Simulation summary

According to r²SCAN, Ca2TeSe (R-3m, rhombohedral) has a density of 4.08 g cm⁻³, an energy relative to the most stable decomposition products of 21 meV atom⁻¹ and a cohesion energy of 4.34 eV atom⁻¹.